Simulation summary

Within r2SCAN, a neutral Nb-on-Au antisite in Nb2RhAu2 (space group Immm) (35-atom cell, from the pure elements) is found to have a formation energy of 0.52 eV.
Pb$_{2}$Ti$_{4}$O$_{9}$ClF (space group Cm, No. 8) was studied in LDA, where its formation energy equals -3.01 eV/atom.
Within PBEsol, TiPo(10-10) (space group P6$_{3}$/mmc, No. 194) (slab thickness = 9.7 Å) is found to have a surface energy of 0.67 J/m2.
Within MACE-MPA-0 (machine-learned potential), $\mathrm{Sr_{La}}$ in LaZnAl$_{2}$Si (space group I4mm, No. 107) (sublattice concentration 1/9) is found to have a substitution energy of 0.71 eV.
Within r2SCAN+D3(BJ), the (001) surface of HfZrN2 (space group Pmmn) (16.3 Å film) is found to have a work function of 3.65 eV.
Within r2SCAN, $\mathrm{H_{O}}$ in rutile VO$_{2}$ (sublattice concentration 1/16) is found to have a substitution energy of 3.22 eV.
Within HSE06, Cs$_{2}$ZnSnTe$_{3}$Se (space group Cm, No. 8) is found to have a calculated band gap of 1.85 eV.
LaGa$_{2}$Si$_{2}$ (space group P-3m1, No. 164) was studied in rev-vdW-DF2, where its density of states within about 0.2 eV of the Fermi level equals 0.400 states/eV per atom.
Within PET-OMat-S (machine-learned potential), $\mathrm{Ca_{Na}}$ in NaAg$_{2}$BiBr$_{6}$ (space group R3, No. 146) (sublattice concentration 1/4) is found to have a substitution energy of -1.33 eV.
Within r2SCAN, BaNiGe$_{2}$(11-20) (space group R-3m, No. 166) (slab thickness = 14.2 Å) (remark: doubtful) is found to have a density of states within about 0.2 eV of the Fermi level of 0.599 states/eV per atom.
P substituting for As (site 4 of 8) in In5Ga3As8 (space group Pm) (1 in 16) was studied in r2SCAN, where its calculated widest gap near the Fermi level equals 0.280 eV and its calculated gap between filled and empty levels equals 0.280 eV.
Within PBEsol, Cs$_{2}$Cd$_{2}$Br$_{5}$Cl (space group I4/mmm, No. 139) is found to have a transverse speed of sound in a polycrystal of 1.716 km/s and an elastic Debye temperature of 179.7 K.
Within r2SCAN, NbMoO$_{4}$(100) (space group I-4m2, No. 119) (slab thickness = 4.0 Å) is found to have a density of states within about 0.2 eV of the Fermi level of 0.490 states/eV per atom.
A neutral In-on-Sc antisite (site 2 of 4) in Sc4In3N7 (space group Imm2) (28-atom cell, from the pure elements) was studied in r2SCAN, where its formation energy equals 4.32 eV.
Within HSE06, a sheet of ScSbSe3 is found to have an ionization potential of 5.71 eV.
NaLiZnO$_{2}$ (space group C2/m, No. 12) was studied in MACE-MPA-0+D3(BJ) (machine-learned potential) (remark: doubtful: it relaxed to a cell whose proportions differ from the given one's by over 8%), where its bulk modulus equals 76 GPa.